formula	symmetry	case	theory	result
Ga<sub>3</sub>Ge<sub>2</sub> (gallium germanide)	Cmce	-	r2SCAN meta-GGA	crystal density 5.74 g/cm^3; formation energy with respect to competing phases 67 meV per atom; cohesion energy 3.19 eV atom⁻¹; DOS at E<sub>F</sub> 0.13 per eV per atom
MgCoO<sub>3</sub> (magnesium cobalt oxide)	P-1	double counting: following, bands: pbesol, kelvin: 600	PBEsol+DMFT at 600 K, paramagnetic	calculated energy gap of the paramagnetic state from dynamical mean-field theory 0.0 eV; max. long-lived local moment m<sub>z</sub> (DMFT, PM phase) 0.98 μ_B; max. local √⟨m_z²⟩ (DMFT) 1.55 μ_B
YBi<sub>2</sub>SbTe<sub>6</sub>	C2/m	-	r2SCAN+rVV10	atomic volume 34.6 Å³/atom
Y2ZnRuO6	P21/m	-	r2SCAN meta-GGA	E<sub>form</sub> -2.60 eV atom⁻¹